{"formula": "Y4Bi2SbAs", "sg": "P2/m", "xc": "r2SCAN+rVV10", "(ρλ)_max (worst transport axis) [×10⁻¹⁶ Ω m²]": 88.1}
{"formula": "YNbB4", "sg": "Immm, no. 71", "xc": "r2SCAN", "(ρλ)_max (worst transport axis) [×10⁻¹⁶ Ω m²]": 22.8}
{"formula": "Zr3NiRhPtAl3", "sg": "P-6, no. 174", "xc": "r2SCAN", "(ρλ)_max (worst transport axis) [×10⁻¹⁶ Ω m²]": 98.7}
{"formula": "PrDyYb2S6", "sg": "P21/m, no. 11", "xc": "r2SCAN+rVV10", "(ρλ)_max (worst transport axis) [×10⁻¹⁶ Ω m²]": 246}
{"formula": "TaFe4", "sg": "I4/m, no. 87", "xc": "r2SCAN", "(ρλ)_max (worst transport axis) [×10⁻¹⁶ Ω m²]": 10.7, "spin polarization of the current [%]": 0.0}
{"formula": "Ba2Pt3RuO12", "sg": "R-3m, no. 166", "xc": "r2SCAN", "(ρλ)_max (worst transport axis) [×10⁻¹⁶ Ω m²]": 45.2, "spin polarization of the current [%]": 52}
{"formula": "TiFe6Ga6", "sg": "Immm", "xc": "r2SCAN", "(ρλ)_max (worst transport axis) [×10⁻¹⁶ Ω m²]": 26.3, "spin polarization of the current [%]": 51}
{"formula": "V4Cr3Ru2", "sg": "P-3m1, no. 164", "xc": "r2SCAN", "(ρλ)_max (worst transport axis) [×10⁻¹⁶ Ω m²]": 32.5}
{"formula": "ScZrNS", "sg": "R3m, no. 160", "xc": "r2SCAN", "(ρλ)_max (worst transport axis) [×10⁻¹⁶ Ω m²]": 83.5}
{"formula": "Pd7GaAs2", "sg": "I4/mmm, no. 139", "xc": "r2SCAN", "(ρλ)_max (worst transport axis) [×10⁻¹⁶ Ω m²]": 18.7}
{"formula": "La2Rh4GaSi3", "sg": "P-4m2, no. 115", "xc": "r2SCAN", "(ρλ)_max (worst transport axis) [×10⁻¹⁶ Ω m²]": 50.9}
{"formula": "SrAg8In4", "sg": "I4/mmm, no. 139", "xc": "r2SCAN", "(ρλ)_max (worst transport axis) [×10⁻¹⁶ Ω m²]": 19.2}